Computed values

an O vacancy with added S near the interface of amorphous SiO2 on amorphous InGaZnO4, 6.4 Å into the amorphous InGaZnO4 from interface 1 by TASK (remark: one site in one model; includes a wider rearrangement of the stack; an unsure charge correction; the same calculation in HSE06 missed its lab check) → Fermi level above the amorphous InGaZnO4 VBM at which charge states +4 and 0 have equal formation energy 1.03 eV
O interstitial near the amorphous Al2O3/amorphous InGaZnO4 interface, 1.5 Å into the amorphous InGaZnO4 from interface 2, bonded to 1 Al + 1 O at charge 0, bonded to 1 Al + 2 In at charge -2 by HSE06 (remark: one site in one model; a metastable level; the glass itself may hold the carrier; not converged with the cell's size; this method missed its lab check) → Fermi level above the amorphous InGaZnO4 VBM at which charge states 0 and -1 have equal formation energy 1.67 eV, energy from the 0/-1 transition level up to the amorphous InGaZnO4 CBM 0.95 eV, Fermi level above the amorphous Al2O3 VBM at which charge states 0 and -1 have equal formation energy 1.55 eV, energy from the 0/-1 transition level up to the amorphous Al2O3 CBM 3.88 eV